When a tantalum-for-manganese substitution (TaMn) in G-phase MnAl12 (1 out of 4) is calculated with PBEsol, the near-Fermi-level density of states (DOS, window half-width ≈ 0.4 eV) is 0.341 states/eV per atom.
We ran r2SCAN on Ag2BiO4 (space group I4_1/a) and found that its near-Fermi-level density of states (DOS, window half-width ≈ 0.4 eV) is 0.484 states/eV per atom.